Computed values

CHOH on CO/Mo(110) at a precoverage of 10.7 CO/nm², lateral cell area: 1.12 nm² by optB88-vdW//rev-vdW-DF2 (remark: the same calculation in rev-vdW-DF2 missed its lab check on clean surfaces; an adsorbed state may be short-lived) -> weakening of adsorption relative to the clean surface (positive if weaker) 0.86 eV
atomic I adsorbed on Ni/Si-terminated NiSi(111) precovered with 0.6 iPr-dad per nm², 1.54 nm² cell, iPr-dad: 1,4-diisopropyl-1,4-diazabutadiene by r2SCAN+rVV10//rev-vdW-DF2 (remark: the same calculation in rev-vdW-DF2 missed its lab check on clean surfaces; the clean surface's cell may differ in width) -> weakening of adsorption relative to the clean surface (positive if weaker) -0.11 eV
RuCl4 on CH3/Ru(0001) at a precoverage of 5.9 CH3/nm², lateral cell area: 1.02 nm² by rev-vdW-DF2 (remark: this method missed its lab check on clean surfaces; it may split as it lands) -> weakening of adsorption relative to the clean surface (positive if weaker) 1.88 eV
SiH2Cl adsorbed at Co/Si-terminated CoSi(100) with 1.3 nm⁻² of pre-adsorbed iPr-amd, 1.56 nm² cell, iPr-amd: N,N'-diisopropylacetamidinate by optB88-vdW//rev-vdW-DF2 (remark: the same calculation in rev-vdW-DF2 missed its lab check on clean surfaces; the clean surface's cell may differ in width) -> weakening of adsorption relative to the clean surface (positive if weaker) -0.23 eV
NH2NH adsorbed on Rh(211) precovered with 1.7 acac per nm², 1.78 nm² cell, acac: acetylacetonate by RPBE//rev-vdW-DF2 (remark: the same calculation in rev-vdW-DF2 missed its lab check on clean surfaces; the clean surface was searched harder than the layer; the clean surface's cell may differ in width) -> weakening of adsorption relative to the clean surface (positive if weaker) 0.27 eV
NiCp(NO) adsorbed on Ni-terminated δ-Ni2Si(100) (axes b < a < c) precovered with 13.4 Si per nm², lateral cell area: 1.05 nm² by r2SCAN+rVV10//rev-vdW-DF2 (remark: the same calculation in rev-vdW-DF2 missed its lab check on clean surfaces; an adsorbed state may be short-lived; an adsorbate's ring lies on the surface, and has nearly left its metal; it binds differently on the clean surface) -> weakening of adsorption relative to the clean surface (positive if weaker) -0.01 eV
Mo(N(CH3)2)4 adsorbed on Si-terminated tetragonal MoSi2(112) precovered with 4.8 I per nm², lateral cell area: 1.65 nm² by RPBE//rev-vdW-DF2 (remark: the same calculation in rev-vdW-DF2 missed its lab check on clean surfaces; includes a transfer of charge that depends on the cell, and is probably overstated; an adsorbed state may be short-lived; it binds differently on the clean surface) -> weakening of adsorption relative to the clean surface (positive if weaker) -0.16 eV
IrCp(CO)2 adsorbed on Ir(211) precovered with 7.7 CO per nm², 1.82 nm² cell by rev-vdW-DF2 (remark: this method missed its lab check on clean surfaces; an adsorbate's ring lies on the surface, and has nearly left its metal; an adsorbed state may be short-lived; a pose with a barely broken bond is lower; it may split as it lands) -> weakening of adsorption relative to the clean surface (positive if weaker) 1.97 eV
atomic H adsorbed on Si-terminated CoSi2(111) precovered with 6.1 H per nm², 1.49 nm² cell by rev-vdW-DF2 (remark: this method missed its lab check on clean surfaces; the clean surface's cell may differ in width) -> weakening of adsorption relative to the clean surface (positive if weaker) 0.09 eV
SiH3CH3(ads) on NbSi2(10-12) (Si-term., 3.9 N(CH3)2/nm² preadsorbed), lateral cell area: 1.53 nm² by r2SCAN+rVV10//rev-vdW-DF2 (remark: the same calculation in rev-vdW-DF2 missed its lab check on clean surfaces; an adsorbed state may be short-lived; it binds differently on the clean surface) -> weakening of adsorption relative to the clean surface (positive if weaker) 0.60 eV
AlH(CH3) adsorption on NiAl(110) terminated by both Al and Ni, bearing 3.0 preadsorbed ethylcyclopentadienyl ligands per nm², lateral cell area: 1.64 nm² by rev-vdW-DF2 (remark: this method missed its lab check on clean surfaces; an adsorbed state may be short-lived; the clean surface's cell may differ in width) -> weakening of adsorption relative to the clean surface (positive if weaker) 0.43 eV
SiH3SiH2 adsorbed on the Si-terminated Mo3Si(110) surface pre-covered by 14.8 F nm⁻², lateral cell area: 1.35 nm² by rev-vdW-DF2 (remark: this method missed its lab check on clean surfaces; the surface itself rearranges; the layer rearranges into a higher form than its reference, and a lower one may exist; an adsorbate has partly split; the layer has a lower arrangement that the search missed; may include a further rebuilding of the surface) -> weakening of adsorption relative to the clean surface (positive if weaker) 1.81 eV
RuF5(ads) on RuAl(100) (Al-term., 5.6 CH3/nm² preadsorbed), lateral cell area: 1.07 nm² by rev-vdW-DF2 (remark: this method missed its lab check on clean surfaces; the layer rearranges into a higher form than its reference, and a lower one may exist; it may split as it lands) -> weakening of adsorption relative to the clean surface (positive if weaker) 1.56 eV
TaI5/TaSi2(10-12) (Si-terminated, Si precoverage 11.8 nm⁻²), lateral cell area: 1.53 nm² by RPBE//rev-vdW-DF2 (remark: the same calculation in rev-vdW-DF2 missed its lab check on clean surfaces; an adsorbed state may be short-lived; the clean surface was searched harder than the layer) -> weakening of adsorption relative to the clean surface (positive if weaker) 0.83 eV
TaBr5(ads) on Al3Ta(110) (Al-term., 3.6 CH3CH(CH2)CH3/nm² preadsorbed), lateral cell area: 1.4 nm² by optB88-vdW//rev-vdW-DF2 (remark: the same calculation in rev-vdW-DF2 missed its lab check on clean surfaces; it binds differently on the clean surface) -> weakening of adsorption relative to the clean surface (positive if weaker) 1.65 eV